DFT results

GaSe (gallium monoselenide), sheet, untwisted bilayer, Se over a subsurface Se site of the other layer | MVS | CBM depth below vacuum: 3.36 eV